[ωB97M-V//ωB97X-D3(BJ)] gas-phase reaction SbH⁻ → Sb⁻ + H (remark: not checked against measurements): energy of dissociation at 0 K = 2.71 eV
[ωB97M-V//ωB97X-D3(BJ)] the gas-phase dissociation Ir(acac)(C2H4)⁺ → Ir(C2H4) + acac⁺ (rearranged), acac: acetylacetonato (remark: not checked against measurements): energy of dissociation at 0 K = 5.16 eV
[ωB97M-V//ωB97X-D3(BJ)] gas-phase reaction PtOBr₂⁻ → PtOBr + Br⁻ (remark: not checked against measurements; a ground state's spin is unsure; spin-contaminated): energy of dissociation at 0 K = 2.28 eV
[ωB97M-V//ωB97X-D3(BJ)] cleavage of free SnH₂(C₂H₄)⁺ into SnH(C₂H₄) and H with the charge retained on the H fragment (remark: not checked against measurements): energy of dissociation at 0 K = 8.38 eV
[ωB97M-V//ωB97X-D3(BJ)] gas-phase dissociation SnH2(tBu)⁺ → SnH(tBu) + H⁺ (remark: not checked against measurements): energy of dissociation at 0 K = 8.69 eV
[ωB97M-V//ωB97X-D3(BJ)] the gas-phase dissociation SbOBr2⁻ → SbBr2⁻ + O (remark: not checked against measurements; a ground state's spin is unsure): energy of dissociation at 0 K = 5.01 eV
[ωB97M-V//ωB97X-D3(BJ)] gas-phase dissociation BCl2(NHtBu)⁻ → BCl(NHtBu) + Cl⁻ (remark: not checked against measurements; the ion is at best metastable; a dipole-bound anion wouldn't show in this basis): energy of dissociation at 0 K = 0.94 eV
[ωB97M-V//ωB97X-D3(BJ)] the gas-phase dissociation Zr(CF3)(OMe)3⁻ → Zr(OMe)3 + CF3⁻ (remark: not checked against measurements): energy of dissociation at 0 K = 1.79 eV